Computed values

We ran HSE06 + SOC on TiSnS3 in Pnma and found that its undoped carriers of each sign (600 K) is 5.2e+16 per cm³ and its undoped carriers of each sign (900 K) is 1.4e+18 per cm³.

We ran HSE06 + SOC on Cu2CdGeTeSe3 in No. 8 and found that its undoped carriers of each sign (600 K) is 9.6e+15 per cm³ and its undoped carriers of each sign (900 K) is 2.4e+17 per cm³.

We ran r2SCAN + SOC on TiRuGe in No. 46 (remark: The undoped crystal's own electrons and holes change the coefficient by 10 μV/K or more up to 10²¹ per cm³ at 300 K, up to 10²¹ at 600 K and up to 10²¹ at 900 K, and the second set's often at heavier doping and lower temperature too. Those values, of which some even have their sign reversed, hang on the overlap, and on giving electrons and holes the same relaxation time. HSE06 gives these bands no gap) and found that its undoped carriers of each sign (300 K) is 1.2e+21 per cm³, its undoped carriers of each sign (600 K) is 1.4e+21 per cm³ and its undoped carriers of each sign (900 K) is 1.7e+21 per cm³.

We ran r2SCAN + SOC on BaSr3Bi2O in No. 107 (remark: The undoped crystal's own electrons and holes change the coefficient by 10 μV/K or more up to 10¹⁹ per cm³ at 900 K, and the second set's often at heavier doping and lower temperature too. Those values hang on the gap, and on giving electrons and holes the same relaxation time. r2SCAN usually makes a gap too narrow. HSE06 gives these bands a gap of 0.68 eV) and found that its undoped carriers of each sign (300 K) is 1.2e+14 per cm³, its undoped carriers of each sign (600 K) is 7.9e+16 per cm³ and its undoped carriers of each sign (900 K) is 9.7e+17 per cm³.

When Sr4SbPO in No. 107 is calculated with HSE06 + SOC, the undoped carriers of each sign (900 K) is 1.7e+15 per cm³.

We ran r2SCAN + SOC on Cd4ZnO5 in No. 79 (remark: The undoped crystal's own electrons and holes change the coefficient by 10 μV/K or more up to 10¹⁹ per cm³ at 300 K, up to 10²⁰ at 600 K and up to 10²⁰ at 900 K, and the second set's often at heavier doping and lower temperature too. Those values, of which some even have their sign reversed, hang on the gap, and on giving electrons and holes the same relaxation time. r2SCAN usually makes a gap too narrow. HSE06 gives these bands a gap of 1.05 eV) and found that its undoped carriers of each sign (300 K) is 3.5e+17 per cm³, its undoped carriers of each sign (600 K) is 7.1e+18 per cm³ and its undoped carriers of each sign (900 K) is 2.3e+19 per cm³.

When tetradymite-type Sb2Te2Se is calculated with HSE06 + SOC, the undoped carriers of each sign (300 K) is 1e+17 per cm³, the undoped carriers of each sign (600 K) is 9.9e+17 per cm³ and the undoped carriers of each sign (900 K) is 4.7e+18 per cm³.

We ran r2SCAN + SOC on SnP4 in P21/c (remark: The undoped crystal's own electrons and holes change the coefficient by 10 μV/K or more up to 10²⁰ per cm³ at 300 K, up to 10²⁰ at 600 K and up to 10²¹ at 900 K, and the second set's often at heavier doping and lower temperature too. Those values, of which some even have their sign reversed, hang on the overlap, and on giving electrons and holes the same relaxation time. r2SCAN can close a real gap. HSE06 gives these bands no gap) and found that its undoped carriers of each sign (300 K) is 2.9e+20 per cm³, its undoped carriers of each sign (600 K) is 3.8e+20 per cm³ and its undoped carriers of each sign (900 K) is 5e+20 per cm³.

We ran HSE06 + SOC on Ti2ReB2 in No. 127 and found that its undoped carriers of each sign (300 K) is 8.4e+21 per cm³, its undoped carriers of each sign (600 K) is 8.4e+21 per cm³ and its undoped carriers of each sign (900 K) is 8.4e+21 per cm³.

We ran HSE06 + SOC on NaNbS2 in No. 194 and found that its undoped carriers of each sign (600 K) is 1.8e+15 per cm³ and its undoped carriers of each sign (900 K) is 1.3e+17 per cm³.

When HgCdTe2 in Cm is calculated with HSE06 + SOC, the undoped carriers of each sign (300 K) is 2.5e+14 per cm³, the undoped carriers of each sign (600 K) is 7e+16 per cm³ and the undoped carriers of each sign (900 K) is 6.2e+17 per cm³.

We ran r2SCAN + SOC on TiS5 in Cmcm (remark: The undoped crystal's own electrons and holes change the coefficient by 10 μV/K or more up to 10¹⁹ per cm³ at 300 K, up to 10¹⁹ at 600 K and up to 10²⁰ at 900 K, and the second set's often at heavier doping and lower temperature too. Those values, of which some even have their sign reversed, hang on the gap, and on giving electrons and holes the same relaxation time. r2SCAN usually makes a gap too narrow. HSE06 gives these bands a gap of 0.06 eV) and found that its undoped carriers of each sign (300 K) is 3e+18 per cm³, its undoped carriers of each sign (600 K) is 1.4e+19 per cm³ and its undoped carriers of each sign (900 K) is 3.6e+19 per cm³.

We ran HSE06 + SOC on ZnSb2 in No. 14 and found that its undoped carriers of each sign (600 K) is 1.3e+16 per cm³ and its undoped carriers of each sign (900 K) is 4.3e+17 per cm³.

When cinnabar-type mercury selenide is calculated with r2SCAN + SOC (remark: The undoped crystal's own electrons and holes change the coefficient by 10 μV/K or more up to 10¹⁸ per cm³ at 900 K, and the second set's often at heavier doping and lower temperature too. Those values hang on the gap, and on giving electrons and holes the same relaxation time. r2SCAN usually makes a gap too narrow. HSE06 gives these bands a gap of 1.40 eV), the undoped carriers of each sign (600 K) is 4.9e+15 per cm³ and the undoped carriers of each sign (900 K) is 2.3e+17 per cm³.

When Zr2Ni2InSb in No. 122 is calculated with HSE06 + SOC, the undoped carriers of each sign (300 K) is 7.8e+14 per cm³, the undoped carriers of each sign (600 K) is 7.4e+17 per cm³ and the undoped carriers of each sign (900 K) is 9.6e+18 per cm³.

When K2Ni3S4 in No. 70 is calculated with r2SCAN + SOC (remark: The undoped crystal's own electrons and holes change the coefficient by 10 μV/K or more up to 10¹⁸ per cm³ at 600 K and up to 10¹⁹ at 900 K, and the second set's often at heavier doping and lower temperature too. Those values, of which some even have their sign reversed, hang on the gap, and on giving electrons and holes the same relaxation time. r2SCAN usually makes a gap too narrow. HSE06 gives these bands a gap of 2.20 eV), the undoped carriers of each sign (600 K) is 6.9e+16 per cm³ and the undoped carriers of each sign (900 K) is 3.1e+18 per cm³.

When ZrCuSiAs in P4/nmm is calculated with HSE06 + SOC, the undoped carriers of each sign (300 K) is 6.8e+20 per cm³, the undoped carriers of each sign (600 K) is 7.2e+20 per cm³ and the undoped carriers of each sign (900 K) is 7.8e+20 per cm³.

We ran r2SCAN + SOC on LaBiOSe2 in P4/nmm (remark: The undoped crystal's own electrons and holes change the coefficient by 10 μV/K or more up to 10¹⁹ per cm³ at 600 K and up to 10²⁰ at 900 K, and the second set's often at heavier doping and lower temperature too. Those values, of which some even have their sign reversed, hang on the gap, and on giving electrons and holes the same relaxation time. r2SCAN usually makes a gap too narrow. HSE06 gives these bands a gap of 0.44 eV) and found that its undoped carriers of each sign (300 K) is 3.8e+16 per cm³, its undoped carriers of each sign (600 K) is 2.6e+18 per cm³ and its undoped carriers of each sign (900 K) is 1.4e+19 per cm³.

We ran r2SCAN + SOC on V3Zn2N in No. 213 (remark: The undoped crystal's own electrons and holes change the coefficient by 10 μV/K or more up to 10²¹ per cm³ at 300 K, up to 10²¹ at 600 K and up to 10²¹ at 900 K, and the second set's often at heavier doping and lower temperature too. Those values, of which some even have their sign reversed, hang on the overlap, and on giving electrons and holes the same relaxation time. r2SCAN can close a real gap. HSE06 gives these bands no gap) and found that its undoped carriers of each sign (300 K) is 6.5e+20 per cm³, its undoped carriers of each sign (600 K) is 9.9e+20 per cm³ and its undoped carriers of each sign (900 K) is 1.4e+21 per cm³.

When Sc2Pt3Si2 in No. 55 is calculated with r2SCAN + SOC (remark: The undoped crystal's own electrons and holes change the coefficient by 10 μV/K or more up to 10²¹ per cm³ at 300 K, up to 10²¹ at 600 K and up to 10²¹ at 900 K, and the second set's often at heavier doping and lower temperature too. Those values hang on the overlap, and on giving electrons and holes the same relaxation time. HSE06 gives these bands no gap), the undoped carriers of each sign (300 K) is 8.6e+20 per cm³, the undoped carriers of each sign (600 K) is 9.3e+20 per cm³ and the undoped carriers of each sign (900 K) is 1e+21 per cm³.

We ran r2SCAN + SOC on RuSbAs in No. 31 (remark: The undoped crystal's own electrons and holes change the coefficient by 10 μV/K or more up to 10¹⁹ per cm³ at 600 K and up to 10²⁰ at 900 K, and the second set's often at heavier doping and lower temperature too. Those values hang on the gap, and on giving electrons and holes the same relaxation time. r2SCAN usually makes a gap too narrow. HSE06 gives these bands a gap of 0.72 eV) and found that its undoped carriers of each sign (300 K) is 2.5e+16 per cm³, its undoped carriers of each sign (600 K) is 3.9e+18 per cm³ and its undoped carriers of each sign (900 K) is 3.1e+19 per cm³.

When CuCo4GaS8 in No. 216 is calculated with HSE06 + SOC, the undoped carriers of each sign (900 K) is 2.8e+16 per cm³.

When Ag2SiSe3 in Cmc21 is calculated with r2SCAN + SOC (remark: The undoped crystal's own electrons and holes change the coefficient by 10 μV/K or more up to 10¹⁸ per cm³ at 900 K, and the second set's often at heavier doping and lower temperature too. Those values hang on the gap, and on giving electrons and holes the same relaxation time. r2SCAN usually makes a gap too narrow. HSE06 gives these bands a gap of 1.47 eV), the undoped carriers of each sign (600 K) is 2.7e+15 per cm³ and the undoped carriers of each sign (900 K) is 1.1e+17 per cm³.

We ran HSE06 + SOC on bismuth diselenide (BiSe2) in No. 12 and found that its undoped carriers of each sign (600 K) is 2.9e+16 per cm³ and its undoped carriers of each sign (900 K) is 7.6e+17 per cm³.

When Ga3AlP4 in P-43m is calculated with r2SCAN + SOC, the undoped carriers of each sign (900 K) is 1.3e+15 per cm³.

When Sc2Rh5GaB2 in No. 127 is calculated with r2SCAN + SOC (remark: The undoped crystal's own electrons and holes change the coefficient by 10 μV/K or more up to 10²¹ per cm³ at 300 K, up to 10²¹ at 600 K and up to 10²¹ at 900 K, and the second set's often at heavier doping and lower temperature too. Those values hang on the overlap, and on giving electrons and holes the same relaxation time. r2SCAN can close a real gap. HSE06 gives these bands no gap), the undoped carriers of each sign (300 K) is 1.4e+21 per cm³, the undoped carriers of each sign (600 K) is 1.5e+21 per cm³ and the undoped carriers of each sign (900 K) is 1.7e+21 per cm³.

When TlGaSe2 in I4/mcm is calculated with r2SCAN + SOC (remark: The undoped crystal's own electrons and holes change the coefficient by 10 μV/K or more up to 10¹⁸ per cm³ at 600 K and up to 10¹⁹ at 900 K, and the second set's often at heavier doping and lower temperature too. Those values hang on the gap, and on giving electrons and holes the same relaxation time. r2SCAN usually makes a gap too narrow. HSE06 gives these bands a gap of 0.73 eV), the undoped carriers of each sign (300 K) is 2.9e+14 per cm³, the undoped carriers of each sign (600 K) is 1.8e+17 per cm³ and the undoped carriers of each sign (900 K) is 2e+18 per cm³.

When LiYCu2P2 in No. 164 is calculated with r2SCAN + SOC (remark: The undoped crystal's own electrons and holes change the coefficient by 10 μV/K or more up to 10²⁰ per cm³ at 300 K, up to 10²¹ at 600 K and up to 10²¹ at 900 K, and the second set's often at heavier doping and lower temperature too. Those values, of which some even have their sign reversed, hang on the overlap, and on giving electrons and holes the same relaxation time. r2SCAN can close a real gap. HSE06 gives these bands no gap), the undoped carriers of each sign (300 K) is 2.8e+20 per cm³, the undoped carriers of each sign (600 K) is 3e+20 per cm³ and the undoped carriers of each sign (900 K) is 3.4e+20 per cm³.

When Cu2CdSiTeSe3 in No. 8 is calculated with HSE06 + SOC, the undoped carriers of each sign (900 K) is 8.7e+15 per cm³.

We ran r2SCAN + SOC on Sb4Te3 in No. 166 (remark: The undoped crystal's own electrons and holes change the coefficient by 10 μV/K or more up to 10²⁰ per cm³ at 300 K, up to 10²⁰ at 600 K and up to 10²⁰ at 900 K, and the second set's often at heavier doping and lower temperature too. Those values hang on the overlap, and on giving electrons and holes the same relaxation time. r2SCAN can close a real gap. HSE06 gives these bands no gap) and found that its undoped carriers of each sign (300 K) is 3.1e+19 per cm³, its undoped carriers of each sign (600 K) is 5e+19 per cm³ and its undoped carriers of each sign (900 K) is 8.9e+19 per cm³.

We ran HSE06 + SOC on ZnInON in Pmc21 and found that its undoped carriers of each sign (600 K) is 9e+14 per cm³ and its undoped carriers of each sign (900 K) is 6.1e+16 per cm³.

We ran HSE06 + SOC on half-Heusler ScAuSn in F-43m and found that its undoped carriers of each sign (300 K) is 1.1e+18 per cm³, its undoped carriers of each sign (600 K) is 1.5e+19 per cm³ and its undoped carriers of each sign (900 K) is 4.6e+19 per cm³.